Simulation summary

Task: estimate the r2SCAN + Boltzmann transport result for Rh2YSi2 in I4/mmm (remark: this method missed its lab check).
Answer: phonon-limited electrical resistivity along a at 373 K 32.9 uOhm cm, electron-phonon resistivity at 373 K along [001] 15.4 uOhm cm and direction-averaged phonon-limited resistivity at 373 K 23.8 uOhm cm

Task: estimate the HSE06 result for V_Si near the SiO2/Si0.75Ge0.25(110) interface (Si0.75Ge0.25 pseudomorphic to Si) (4.5 Å into Si0.75Ge0.25 from interface 2, local environment 1 Ge + 3 Si) (remark: one site in one model).
Answer: net spin magnetic moment in charge state -1 1 μB, minimum Si-Ge distance across the vacancy (q = -1) 2.69 Å and largest Hirshfeld-projected spin on any one atom, an Si atom, charge state -1 0.44 μB

Q: What does r2SCAN give for an excess Ir atom in non-crystalline W64B20N16 (largest interstitial voids as initial sites, relaxed, arithmetic mean over sites) (remark: a learned potential made the glass)?
A: The Bader partial charge of iridium at the transition state of the lowest-activation-energy hop is -0.72 e, the QTAIM atomic volume of Ir at the saddle point of the hop with the smallest migration barrier is 17.3 Å^3, the m_Ir at the transition state (TS) of the lowest-barrier hop is 0.0 μB and the shortest interatomic distance to Ir at the saddle point of the minimum-barrier jump is 2.03 Å.

Task: estimate the r2SCAN (VASP) result for substitutional Sb solute on the P site at a coherent (111) twin boundary in GaP (gallium phosphide) in F-43m (rotation-type twin, net charge 0, vs. the equivalent bulk site) (remark: not checked against measurements).
Answer: segregation energy in a hexagonally stacked layer 1.2 Å from the fault centre towards the cation face -0.031 eV, site energy at 2.0 Å from the fault center toward the anion face (cubic stacking) -0.011 eV, site energy at 4.3 Å from the fault center toward the cation face (cubic stacking) -0.001 eV, site energy at 5.1 Å from the fault center toward the anion face (cubic stacking) 0.000 eV and site energy at 7.5 Å from the fault center toward the cation face (cubic stacking) 0.000 eV

Task: estimate the r2SCAN result for an O atom (bonded to 2 In and 1 Ga; 2.81 Å from the defect) at interstitial H (charge +1; as a hydroxyl; nearest metals Ga at 2.4 Å, Ga at 2.5 Å, In at 2.5 Å, In at 2.6 Å and Ga at 3.1 Å) in amorphous In-Ga oxide (In:Ga = 1:1) (remark: such values missed their lab check; a learned potential made the glass).
Answer: NQCC C_Q for ¹⁷O 4.57 MHz and EFG tensor asymmetry 0.13

Task: estimate the PBEsol + Boltzmann transport with a constant mean free path result for L12 Ir3V (r2SCAN-relaxed structure) (remark: not checked against measurements).
Answer: orbital contribution to the transverse MR ratio (3-axis avg., B·λ = 100 T·nm) 0.69 %, orbital contribution to the transverse MR ratio (3-axis avg., B·λ = 1000 T·nm) 27 %, orbital Δρ/ρ (B ∥ I, three-axis average, Bℓ = 100 T nm) 0.16 % and orbital Δρ/ρ (B ∥ I, three-axis average, Bℓ = 1000 T nm) 3.2 %

Q: What does ωB97X-D3(BJ) give for gaseous CoF(OH)⁺ (quintet, cation of: fluoro(hydroxo)cobalt)?
A: The net Hirshfeld charge on the Co atom is 1.05 e, the net Hirshfeld charge on the F atom is -0.15 e, the Hirshfeld (stockholder) charge of coordinated OH is 0.10 e, the Hirshfeld ρs(Co) is 3.12, the Hirshfeld ρs(F) is 0.30 and the Hirshfeld spin population of the OH ligand is 0.58.

Task: estimate the r2SCAN result for polar orthorhombic (Pca21) HfO2 with Ca on 3.12% of the cation sites and compensating vacancies on 1.56% of the O sites ((111) film at -1% biaxial strain, one quasi-random Hf31CaO63 cell, lowest unconstrained path found for polarization reversal in 32 formula units) (remark: not checked against measurements).
Answer: activation barrier for ferroelectric switching 40.1 meV per formula unit

Q: What does r2SCAN give for an O atom (bonded to 1 In and 3 Zn; 2.98 Å from the defect) at an O vacancy holding two H (charge 0; as two H on metals; the missing O was bonded to 1 Ga and 2 Zn; nearest metals Zn at 1.8 Å, Zn at 1.9 Å, Ga at 2.4 Å, Zn at 3.3 Å and Ga at 3.3 Å) in amorphous In-Ga-Zn-O (In:Ga:Zn = 1:1:4) (remark: not checked against measurements; a learned potential made the glass; with the core hole its sign may differ)?
A: The O 1s binding energy shift in the initial-state approximation, relative to the O mean in the pristine film is 0.21 eV and the initial-state O 1s core-level binding energy shift relative to the same atom in the defect-free structure is 0.19 eV.

Task: estimate the r2SCAN result for an O atom (of a hydroxyl; neighbours Zn at 1.96 Å (which has 4 O), In at 2.20 Å (6 O), In at 2.63 Å (6 O); H at 0.997 Å; 1.0 Å from the defect) at interstitial H (charge +1; as a hydroxyl; nearest metals Zn at 2.4 Å, In at 2.5 Å, In at 2.8 Å, In at 3.0 Å and In at 3.1 Å) in amorphous In-Ga-Zn-O (In:Ga:Zn = 5:1:3) (remark: not checked against measurements; a learned potential made the glass; without the cell's charged background, about 0.2 eV higher per unit of positive charge; with the core hole its sign may differ).
Answer: O 1s binding energy shift in the initial-state approximation, relative to the O mean in the pristine film 0.33 eV and initial-state O 1s core-level binding energy shift relative to the same atom in the defect-free structure 0.95 eV

Q: What does rev-vdW-DF2 give for the Al(C2H5)3 adsorbate on the Al/Ir-terminated IrAl(110) facet (remark: this method missed its lab check on binding energies; a bond is so stretched that an adsorbate may be little more than its pieces; some starts fell apart, so it may be short-lived)?
A: The adsorption free energy in the harmonic approximation at 200 °C and 10 Pa is -0.59 eV, the adsorption free energy in the harmonic approximation at 300 °C and 10 Pa is -0.29 eV and the adsorption free energy in the harmonic approximation at 400 °C and 10 Pa is 0.00 eV.

Task: estimate the r2SCAN-D4//ωB97X-D3(BJ) result for gaseous La(iPrCp)2 (name: bis(isopropylcyclopentadienyl)lanthanum) (remark: not checked against measurements; not a one-electron transition, so may not be a spectrum's first strong band).
Answer: VEA 0.39 eV

Task: estimate the r2SCAN-D4/SMD//B3LYP-D4 with no outer waters result for the aqueous conversion of [Hf(O2)(OH)4(H2O)]²⁻ (distorted pentagonal bipyramidal, singlet, ligand bound by 2 O) to [Hf(O2)(OH)4]²⁻ (trigonal prismatic, singlet, ligand bound by 2 O) (balanced by liquid water; ligand, in any protonation state: peroxide) (remark: not checked against measurements).
Answer: standard Gibbs energy change at 25 °C -5.3 kJ/mol

Q: What does DD-RSH-CAM give for a Na interstitial defect in alpha-quartz germania (remark: a lower state may be missing; this method missed its lab check on levels)?
A: The 0–0 transition energy for hole capture starting from charge state 0 is 8.18 eV, the reorganisation energy λ for hole capture by a centre of charge 0 is 2.31 eV, the mean phonon energy Eph for capture of a hole by the 0 charge state is 63 meV, the lower limit of the Huang-Rhys parameter for hole capture at q = 0 is 36.6, the classical hole capture barrier (q = 0) is 3.74 eV and the peak emission energy Eem for hole capture at charge 0 (if radiative) is 5.87 eV.

Q: What does PBE0-D3(BJ)//ωB97X-D3(BJ) give for the gas-phase dissociative electron attachment e⁻ + TeO2Br2 → TeOBr2 + O⁻ (remark: not checked against measurements)?
A: The thermochemical threshold at 0 K is 0.59 eV.

Task: estimate the harmonic transition-state theory on optB88-vdW//rev-vdW-DF2 result for the reaction Ti(CH3)2(Cp)* → Ti(CH3)2* + (Cp)* on Si-terminated C54-TiSi2(111) (remark: the same calculation in rev-vdW-DF2 missed its lab check on barriers; the surface itself rearranges; the path may rise further; only an estimate, as no saddle converged).
Answer: common logarithm of the rate constant of the back reaction in s⁻¹ per site, at 300 °C and unit coverages 5.6